First-principles data

Hf2ZrSnN (No. 63) by r²SCAN => volumetric mass density 10.85 g/cm3, signed distance to the hull of all other phases (positive above) 49 meV/atom, E_coh per atom 6.34 eV/atom, total DOS at the Fermi energy 0.47 per eV per atom